First-principles data

crystal	space group	system	method	remark	total energy minus that of the Cm configuration in which 42% of pairs are unlike [meV/atom]
C4GeSi3	Cm	Cm-type order, 33% pairs of dissimilar atoms	r2SCAN	-	-0.831
ClHgI3In2Pb	P-1	P1-type order, 47% pairs of dissimilar atoms	HSE06	doubtful: it includes the strain energy of another functional's geometry	7.071
Pb8S5Se3	C2/m	C2/m-type order, 46% pairs of dissimilar atoms	WC	doubtful: it includes the strain energy of another functional's geometry	-1.006
As3Ga5NP	P1	P1-type order, 40% pairs of dissimilar atoms	r2SCAN	-	2.614
Be2Cd2SSe4Zn	Cm	P1-type order, 50% pairs of dissimilar atoms	PET-MAD-S 1.6 (machine-learned potential)	-	5.009